aqueous [Ag(C2HO4)(H2O)2], T-shaped, singlet, ligand bound by 1 carboxyl O, protonated at carboxyl O; ligand, in any protonation state: oxalate | B3LYP-D4/C-PCM with 12 explicit outer waters | mean bond length from Ag to the ligand's carboxyl O 2.192 Å | mean bond length from Ag to water 2.404 Å | number of hydrogen bonds donated to the outer waters 3 | number of hydrogen bonds accepted from the outer waters 5
amorphous HfO2 with 6.7 OH per nm², surface O atom (bonded to 2 Hf, and to Hf of the adsorbate; 2.2 Å below the adsorbate-free surface's top heavy atom) beside the adsorbed product of the step O-H* + O-Hf(NMe2)3* → (O)2Hf(NMe2)2* + HNMe2 (earlier: Hf(NMe2)4 binds at O-H and loses NMe2 as HNMe2), coverage 0.84 per nm² | r2SCAN ΔSCF on r2SCAN+rVV10 geometries (remark: its lab check passed, but had no case like this; one small patch, and a learned potential made the glass; the product may have lower forms) | core-level O 1s binding energy (from the vacuum level of the adsorbate-free surface, calibrated to one measured line) 534.23 eV | core-level O 1s binding-energy shift (relative to the substrate's own line) -0.12 eV | initial-state part of the O 1s shift (relative to the substrate's own line) -0.25 eV | final-state (screening) part of the O 1s shift (relative to the substrate's own line) 0.13 eV
third TS of the aqueous Ge(SiH3)(OH)2-SiH3 + HF reaction (Ge-Si bond-breaking pathway, cluster model of SiGe), 6 further explicit waters, etchant at 1 mol/L, associative path; at this point: 2 H transfers | B3LYP-D4/C-PCM | Ge-Si distance (bond to the leaving group) 4.114 Å | magnitude of the imaginary frequency 1155 cm-1
zinc-blende ZnS, substitutional N on the S site (NS) | HSE (remark: not converged with the cell's size; a charge may not be stable; a lower state may be missing; the host's gap may be too narrow; not checked against measurements) | transition level above valence band (+2/0) 0.10 eV | transition level below conduction band (+2/0) 3.27 eV
bare Mo(110), C atom (bonded to H, 2 C and Ru; one of 4 alike) of intact adsorbed Ru(EtCp)2, coverage 0.89 per nm² | RPBE ΔSCF on r2SCAN+rVV10 geometries (remark: not checked against measurements; partly dissociated, with a bond stretched by over 18%; a charge-transfer final state, so the main line may lie higher) | core-level C 1s binding-energy shift (relative to C bonded to H, 2 C and Ru in gaseous Ru(EtCp)2, a mean over 4 such atoms, after adding the adsorbate-free surface's work function) -0.66 eV
non-crystalline In-Zn oxide of metal composition In:Zn = 2:1, O atom (bonded to 1 In and 3 Zn at 1.93 to 2.35 Å), pristine, quenched model 7 | r2SCAN with semicore states (remark: such values missed their lab check; a learned potential made the glass) | quadrupole coupling C_Q of ¹⁷O 0.53 MHz
4H-SiC [P63mc], N on C's site next to a vacancy of C, on the hexagonal site of C and the quasi-cubic site of C, net spin 1 μB at charge 0 and 0 μB at charge -1 | r2SCAN + one-dimensional multiphonon theory with HSE06 coupling (remark: such values missed their lab check badly, and real capture can be far faster) | direct multiphonon capture cross-section at 300 K (electron capture at charge 0) 4.4e-17 cm²
reaction Ir(C2H4)2(Cp)* → Ir(C2H4)2* + (Cp)* on Ir(111) precovered with 5.0 O per nm², cell cross-section 1.61 nm^2 | r2SCAN+rVV10//rev-vdW-DF2 (remark: the same calculation in rev-vdW-DF2 missed its lab check on clean surfaces' barriers; the clean surface's value is doubtful; the saddle is mainly another motion than the bond's breaking) | energy of the transition state less that on the clean surface, both relative to the gas 0.39 eV
structurally rearranged, initially clean (001) face of monoclinic ZrO2 that has adsorbed 8.4 HCl molecules per square nanometer, reaction HCl(g) → HCl(surface, split or whole), 1.07 nm^2 surface supercell | rev-vdW-DF2//r2SCAN+rVV10 (remark: not checked against measurements; a rebuilt layer, which a real surface needn't reach) | mean reaction energy (from zero up to this coverage) -1.27 eV | mean reaction energy (from 5.6 per nm² up to this coverage) -0.83 eV
Cl loss from adsorbed Al(CH3)2Cl to give Al(CH3)2* and Cl* on the Al/Ni termination of NiAl(110) in the presence of preadsorbed Ni (22.4 atoms nm⁻²), cell cross-section 0.94 nm^2 | r2SCAN+rVV10//rev-vdW-DF2 (remark: the same calculation in rev-vdW-DF2 missed its lab check on clean surfaces' barriers; the surface itself rearranges; may include the slab's own magnetism; the layer rearranges into a higher form than its reference, and a lower one may exist) | energy of the transition state relative to the gas-phase reactant -2.35 eV | energy of the transition state less that on the clean surface, both relative to the gas -1.19 eV
the gas-phase reaction Ga(CF3)Cl2 → GaCl2 + CF3 | a collision-limit estimate on ωB97M(2)//PBE0-D3(BJ) (remark: not checked against measurements) | log10 of an upper bound on the high-pressure rate constant in s⁻¹ (200 °C) -12.2 | log10 of an upper bound on the high-pressure rate constant in s⁻¹ (300 °C) -6.8 | log10 of an upper bound on the high-pressure rate constant in s⁻¹ (400 °C) -3.0
TiN(111) with a complete NH monolayer at the would-be N positions, N atom (in C7H13N2Ti; bonded to 2 C and Ti; accepting an H bond from N) of the adsorbed product of the step N-Ti(C5H5)(NMe2)2* + NH3 → N-Ti(C5H5)(NH2)(NMe2)* + HNMe2 (earlier: TiCp(NMe2)3 binds at N-H and loses NMe2 as HNMe2), θ = 1.08 nm⁻² | RPBE ΔSCF on r2SCAN+rVV10 geometries (remark: not checked against measurements; an idealized termination; the product may have lower forms; the hole is probably overscreened in this small cell) | core-level N 1s binding-energy shift (relative to N bonded to 2 C and Ti in gaseous TiCp(NMe2)3, after adding the adsorbate-free surface's work function) -1.94 eV